{"compound": "SiH2I adsorbed on Si-terminated C49-TiSi2(021) (axes a < c < b)", "method": "rev-vdW-DF2", "Bader net charge Q_ads [e]": -0.25, "work-function difference between the surface with and without the adsorbate, one adsorbate per 1.36 nm² [eV]": -0.09, "ω_max of the adsorbate (harmonic) [1/cm]": 2158}
{"compound": "AlCl3 adsorbed on bare Si(100), with buckled dimers (p(2×2))", "system": "coverage 0.85 per nm², intact", "method": "r²SCAN+rVV10", "sum of the net atomic Bader charges over the adsorbate [e]": -0.11, "adsorbate-induced shift of the vacuum level [eV]": 0.10}
{"compound": "SiH2SiH2/CoSi(100) with mixed Co/Si termination", "method": "rev-vdW-DF2", "Bader net charge Q_ads [e]": 0.19, "work-function difference between the surface with and without the adsorbate, one adsorbate per 1.17 nm² [eV]": -0.12, "ω_max of the adsorbate (harmonic) [1/cm]": 2093}
{"compound": "HfCl4 adsorbed on Ru(0001)-(2×2)-O with 0.25 ML O in hcp hollows", "system": "coverage 0.99 per nm², intact", "method": "r²SCAN+rVV10", "sum of the net atomic Bader charges over the adsorbate [e]": 0.00, "ΔΦ [eV]": 0.16}
{"compound": "SiI4 adsorbed on fluorinated α-Al2O3(0001), with 15.3 bridging F per nm²", "system": "coverage 0.73 per nm², intact", "method": "r²SCAN+rVV10", "sum of the net atomic Bader charges over the adsorbate [e]": 0.05, "adsorbate-induced shift of the vacuum level [eV]": 0.02}
{"compound": "Ti(N(CH3)2)2(NH3)Cl2 adsorbed on N/Ti-terminated TiN(100)", "method": "rev-vdW-DF2", "Bader net charge Q_ads [e]": -0.77, "work-function difference between the surface with and without the adsorbate, one adsorbate per 1.34 nm² [eV]": -0.40, "ω_max of the adsorbate (harmonic) [1/cm]": 3461}
{"compound": "Br-precovered Mo(110) (6.2 Br per nm²) with adsorbed SiH3SiH2", "system": "1.12 nm² cell", "method": "rev-vdW-DF2", "remark": "an adsorbed state may be short-lived", "Bader net charge Q_ads [e]": -0.52, "Δφ on adsorption [eV]": 0.12, "ω_max of the adsorbate (harmonic) [1/cm]": 2097}
{"compound": "N* on Ir(111) with 5.8 pre-adsorbed CH* per nm²", "system": "1.03 nm² cell", "method": "rev-vdW-DF2", "Bader net charge Q_ads [e]": -0.74, "Δφ on adsorption [eV]": 0.04, "ω_max of the adsorbate (harmonic) [1/cm]": 561}
{"compound": "cyclo[CH(SiH2)CHCHCHCH] adsorbed on Ni/Si-terminated NiSi(010) (axes b < a < c)", "method": "rev-vdW-DF2", "Bader net charge Q_ads [e]": -1.11, "work-function difference between the surface with and without the adsorbate, one adsorbate per 1.16 nm² [eV]": -0.67, "ω_max of the adsorbate (harmonic) [1/cm]": 3102}
{"compound": "(3-dimethylaminopropyl)dimethylindium adsorbed on bare Cu(111)", "system": "coverage 1.14 per nm², intact", "method": "r²SCAN+rVV10", "remark": "partly dissociated, with a bond stretched by over 18%; at best metastable, as a reacted form is lower in r2SCAN+rVV10", "sum of the net atomic Bader charges over the adsorbate [e]": -0.17, "ΔΦ [eV]": -0.87}
{"compound": "SnCl4(ads) on a-SiO2, OH site density 4.1 /nm²", "system": "coverage 0.69 per nm², intact", "method": "r²SCAN+rVV10", "remark": "one small patch, and a learned potential made the glass; the surface is metastable, as it has a lower form", "sum of the net atomic Bader charges over the adsorbate [e]": 0.02, "adsorbate-induced shift of the vacuum level [eV]": 0.05}
{"compound": "CoCp2 adsorbed on hydroxylated monoclinic HfO2(-111), with 2.3 terminal OH and 2.3 bridging OH per nm²", "system": "coverage 0.76 per nm², intact", "method": "r²SCAN+rVV10", "sum of the net atomic Bader charges over the adsorbate [e]": 0.10, "adsorbate-induced shift of the vacuum level [eV]": -0.61, "absolute value of the Hirshfeld magnetic moment on the adsorbate [μ_B]": 0.94}
{"compound": "hydroxylated anatase TiO2(001) (4.7 terminal OH per nm²) with adsorbed SF6", "system": "coverage 0.78 per nm², intact", "method": "r²SCAN+rVV10", "remark": "the real surface's reconstruction is left out", "sum of the net atomic Bader charges over the adsorbate [e]": -0.02, "adsorbate-induced shift of the vacuum level [eV]": -0.10}
{"compound": "OH adsorbed on hydroxylated monoclinic ZrO2(-111), with 4.5 bridging OH per nm²", "system": "coverage 0.75 per nm², intact", "method": "r²SCAN+rVV10", "sum of the net atomic Bader charges over the adsorbate [e]": -0.49, "adsorbate-induced shift of the vacuum level [eV]": -0.06, "absolute value of the Hirshfeld magnetic moment on the adsorbate [μ_B]": 0.34}
{"compound": "CoCp(CO)2 adsorbed on bare Cu2O(111)", "system": "coverage 0.81 per nm², intact", "method": "r²SCAN+rVV10", "remark": "the surface is metastable, as it has a lower form; a bond of the surface opens", "sum of the net atomic Bader charges over the adsorbate [e]": 0.33, "adsorbate-induced shift of the vacuum level [eV]": -0.82}
{"compound": "tBuCOOH adsorbed on amorphous Si3N4 with 4.3 NH2 and 4.3 NH per nm²", "system": "coverage 0.86 per nm², intact", "method": "r²SCAN+rVV10", "remark": "one small patch, and a learned potential made the glass; the surface is metastable, as it has a lower form", "sum of the net atomic Bader charges over the adsorbate [e]": -0.09, "adsorbate-induced shift of the vacuum level [eV]": 0.20}